Computed values

Q: What does RPBE//r²SCAN+rVV10 give for the etch step (*O)SiF2(CH3) + HCl(g) → *OH + SiClF2(CH3)(g) (HCl breaking the last Si-O back bond) on (101) surface of α-cristobalite SiO2 with a single-silanol density of 4.9 nm⁻² (1.63 nm² cell) (remark: not checked against measurements)?
A: The reactant adsorption energy (negative if bound) is -0.02 eV, the energy of the separated products relative to the separated reactants is 0.15 eV, the ΔE (separated reactants → adsorbed products) is 0.23 eV and the E_des of the gaseous product is -0.08 eV.

Q: What does rev-vdW-DF2//r²SCAN+rVV10 give for the reaction GeCl2(g) + Cl* → GeCl3* (insertion in a surface bond) at a surface Ge atom on Cl-covered Ge(110) (1.36 nm² cell) (remark: not checked against measurements; includes the strain of a crowded layer)?
A: The adsorption energy before reaction (negative if bound) is -0.49 eV and the energy of the product relative to the separated reactants is 0.66 eV.

Task: estimate the HSE06-D3(BJ)//r²SCAN+rVV10 result for the reaction N-AlCl2* + NH2 → N-AlCl(NH2)* + Cl (ligand's substitution by a radical; following N-H* + AlCl3 → N-AlCl2* + HCl; the grafted Al is bonded to one N and two NH2 of the surface) on AlN(10-10) surface with one NH2 bonded to each topmost Al atom and one H to each topmost N atom (0.93 nm² cell) (remark: not checked against measurements).
Answer: reactant adsorption energy (negative if bound) -0.24 eV, energy of the separated products relative to the separated reactants 0.81 eV, energy of the adsorbed products relative to the separated reactants, prior to desorption -0.49 eV and energy of desorption of the volatile reaction product 1.30 eV

Q: What does rev-vdW-DF2//r²SCAN+rVV10 give for the reaction O-H* + ZrCl4 → O-ZrCl3* + HCl (first ligand exchange) on chlorinated α-Al2O3(0001), with 5.1 terminal Cl and 5.1 bridging OH per nm² (1.37 nm² cell) (remark: not checked against measurements)?
A: The reactant adsorption energy (negative if bound) is -0.33 eV, the energy of the separated products relative to the separated reactants is 1.27 eV, the E_rxn at the preferred site among those considered (non-interacting reactants to non-interacting products) is 1.02 eV and the energy of the adsorbed products relative to the separated reactants, prior to desorption is 1.56 eV.

Task: estimate the HSE06-D3(BJ)//r²SCAN+rVV10 with a CCSD(T) cluster correction result for the etch step (*N)SiF3 + HF(g) → *NH + SiF4(g) (HF breaking the last Si-N back bond; once the site has reacted with 2 HF; the site also has a dative bond to *NH2) on β-Si3N4(10-10) with surface group densities of 4.5 nm⁻² for NH2 and 4.5 nm⁻² for NH (1.32 nm² cell) (remark: not checked against measurements).
Answer: reactant adsorption energy (negative if bound) -0.75 eV, energy of the separated products relative to the separated reactants -0.44 eV, ΔE (separated reactants → adsorbed products) -1.35 eV and E_des of the gaseous product 0.91 eV

Task: estimate the HSE06-D3(BJ)//r²SCAN+rVV10 result for the etch step CH2F2(g) → CH2F (on 1 Ge) + F (on 1 Si) (CH2F2 breaking its C-F bond) on bare Si0.5Ge0.5(100) with buckled dimers (p(2×2)) (1.22 nm² cell) (remark: not checked against measurements; one random arrangement of the alloy).
Answer: reactant adsorption energy (negative if bound) -0.26 eV and E(product) − E(separated reactants) -2.36 eV

Task: estimate the r²SCAN+rVV10 result for the reaction O-H* + SnBr4 → O-SnBr3* + HBr (first ligand exchange) on hydroxylated bixbyite In2O3(111) with 3.4 bridging OH/nm² (1.78 nm² cell) (remark: not checked against measurements).
Answer: adsorption energy before reaction (negative if bound) -1.84 eV, overall reaction energy, from separated reactants to separated products -0.09 eV, energy change from the separated reactants to the separated products, at the energetically preferred site found -0.43 eV, ΔE_rxn from the separated reactants to the adsorbed products, prior to desorption -0.62 eV and desorption energy of the volatile product 0.53 eV

Q: What does r²SCAN+rVV10 give for the etch step CH3Cl(g) → CH3 (on 1 O) + Cl (on 1 Ti), with the surface's Ti-O parted (CH3Cl breaking its C-Cl bond) on bare anatase TiO2(001) (1.28 nm² cell) (remark: not checked against measurements; the surface is metastable, as it has a lower form)?
A: The adsorption energy before reaction (negative if bound) is -0.62 eV and the E(product) − E(separated reactants) is -1.49 eV.

Q: What does r²SCAN+rVV10 give for the etch step (*Si)2(*SiF)Si• + SF4(g) → (*Si)2(*SiF)SiF + SF3(g) (the dangling bond taking F from SF4) on F-Si(100) surface (2×1, 1 F on each dimer atom) (1.18 nm² cell) (remark: not checked against measurements)?
A: The reactant adsorption energy (negative if bound) is -0.47 eV and the ΔE (separated reactants → adsorbed products) is -1.84 eV.

Task: estimate the r²SCAN+rVV10 result for the ligand transfer F* + BCl3 → Cl* + BFCl2, which hands Cl to a top Li atom (originally bonded to 5 F) on LiF(100) (1.18 nm² cell) (remark: not checked against measurements).
Answer: adsorption energy before reaction (negative if bound) -0.81 eV, net reaction energy including product desorption, relative to the separated reactants -0.31 eV, ΔE_rxn (separated reactants → adsorbed products, before desorption) -0.62 eV and energy to desorb the gaseous product 0.31 eV

Task: estimate the r²SCAN+rVV10 result for the reaction GaEt3 → GaEt2* + Et* (dissociative adsorption) on bare monoclinic HfO2(-111) (1.31 nm² cell) (remark: not checked against measurements).
Answer: adsorption energy before reaction (negative if bound) -1.89 eV, energy of the product relative to the separated reactants -1.41 eV and energy of the product at the best site found, relative to the separated reactants -1.69 eV

Task: estimate the r²SCAN+rVV10 result for the reaction Mg(C5H5)2(g) → MgC5H5* + C5H5* (dissociative adsorption; MgC5H5 goes to the Ga atom and C5H5 to the N atom) at two top atoms that face each other across a trough (bare Ga and bare N) on clean (11-20) surface of GaN (1.14 nm² cell) (remark: not checked against measurements).
Answer: adsorption energy before reaction (negative if bound) -1.88 eV

Q: What does r²SCAN+rVV10 give for the reaction AsH3(g) → AsH2* + H* (dissociative adsorption; AsH2 goes to the Ga atom and H to the As atom) at two bonded surface atoms (bare Ga and bare As) on bare (110) face of GaAs with −3.0% strain parallel to the surface (1.27 nm² cell) (remark: not checked against measurements)?
A: The adsorption energy before reaction (negative if bound) is -0.64 eV, the energy of the product relative to the separated reactants is -0.08 eV and the energy of the product at the best site found, relative to the separated reactants is -0.69 eV.

Q: What does r²SCAN+rVV10 give for the reaction AlCl3(g) + H* → AlCl2* + HCl(g) (exchange with a surface group; the molecule's Cl atom bonds to the surface group's H atom, and the rest of the molecule stays on the surface) at a surface In atom on InN(0001) surface with hydrogen adatoms (H on three top atoms in four, 1.30 nm² cell) (remark: not checked against measurements)?
A: The adsorption energy before reaction (negative if bound) is -1.69 eV, the overall reaction energy, from separated reactants to separated products is -0.25 eV, the ΔE_rxn from the separated reactants to the adsorbed products, prior to desorption is -0.47 eV and the desorption energy of the volatile product is 0.22 eV.

Q: What does HSE06-D3(BJ)//r²SCAN+rVV10 with a CCSD(T) cluster correction give for the etch step (*C)2(*CH)CH + CH3(g) → (*C)2(*CH)C• + CH4(g) (CH3• taking H) on C(100)-(2×1):H diamond with one H per dimer C (1.01 nm² cell) (remark: not checked against measurements)?
A: The reactant adsorption energy (negative if bound) is -0.11 eV, the energy of the separated products relative to the separated reactants is 0.00 eV, the ΔE (separated reactants → adsorbed products) is -0.14 eV and the E_des of the gaseous product is 0.14 eV.

Task: estimate the rev-vdW-DF2//r²SCAN+rVV10 result for the reaction O-H* + MgCp2 → O-Mg(C5H5)* + CpH (first ligand exchange) on hydroxylated wurtzite ZnO(10-10), with 3.0 terminal OH, 3.0 bridging OH and 3.0 H2O per nm² (1.34 nm² cell) (remark: not checked against measurements; other bonds change too).
Answer: adsorption energy before reaction (negative if bound) -1.13 eV, overall reaction energy, from separated reactants to separated products -0.97 eV, ΔE_rxn from the separated reactants to the adsorbed products, prior to desorption -1.54 eV and desorption energy of the volatile product 0.57 eV

Task: estimate the rev-vdW-DF2//r²SCAN+rVV10 result for the reaction PH3(g) + Cl* → PH2* + HCl(g) (exchange with a surface group; the molecule's H atom bonds to the surface group's Cl atom, and the rest of the molecule stays on the surface) at a surface Ga atom on otherwise adsorbate-free GaP(110) (a neighbouring P bears H, 1.25 nm² cell) (remark: not checked against measurements).
Answer: reactant adsorption energy (negative if bound) -1.01 eV, energy of the separated products relative to the separated reactants 0.92 eV, energy of the adsorbed products relative to the separated reactants, prior to desorption 0.54 eV and energy of desorption of the volatile reaction product 0.38 eV

Task: estimate the r²SCAN+rVV10 result for the ligand transfer F* + B(CH3)3 → CH3* + BF(CH3)2, which hands CH3 to a top Al atom (originally bonded to 5 F) on fivefold-coordinated site on the α-AlF3 (01-12) surface (1.92 nm² cell) (remark: not checked against measurements).
Answer: adsorption energy before reaction (negative if bound) -0.74 eV, net reaction energy including product desorption, relative to the separated reactants 1.25 eV, ΔE_rxn (separated reactants → adsorbed products, before desorption) -0.17 eV and energy to desorb the gaseous product 1.42 eV

Task: estimate the HSE06-D3(BJ)//r²SCAN+rVV10 result for the ligand transfer F* + AlCl(CH3)2 → Cl* + AlF(CH3)2, which hands Cl to a top Y atom (originally bonded to 8 F) on YF3(010) (1.66 nm² cell) (remark: not checked against measurements).
Answer: adsorption energy before reaction (negative if bound) -1.58 eV, net reaction energy including product desorption, relative to the separated reactants -0.14 eV, ΔE_rxn (separated reactants → adsorbed products, before desorption) -2.03 eV and energy to desorb the gaseous product 1.88 eV